Simulation summary

* alpha-Al2O3 (R-3c), Rh on Al's site, charge -1, spin 1/2, about C1 symmetry, nucleus: O with 3 Al at 1.81 to 1.94 Å and 1 Rh at 2.03 Å, 2.03 Å from the atom with the most spin, mean of 2 alike: PBEsol on HSE06 geometries isotropic ¹⁷O hyperfine coupling a -10.1 MHz, axial ¹⁷O hyperfine coupling b (A∥ = a + 2b) -2.41 MHz, quadrupole coupling eQVzz/h of ¹⁷O 2.73 MHz, net spin on the atom (in its Voronoi cell) 0.011 electrons
* baddeleyite-type HfO2, calcium on the hafnium site paired with an oxygen vacancy defect (Ca_Hf–Vac_O), charge +1, spin 1/2, on the O site with 3 Hf at a mean 2.08 Å, about C1 symmetry, nucleus: O with 2 Hf at 1.98 to 2.06 Å and 1 Ca at 2.25 Å, 2.81 Å from the atom with the most spin: r²SCAN on HSE06 geometries (remark: this charge is never the stable one; in a test radical the isotropic part was over 25% off the all-electron value) isotropic ¹⁷O hyperfine coupling a -9.97 MHz, axial ¹⁷O hyperfine coupling b (A∥ = a + 2b) -9.34 MHz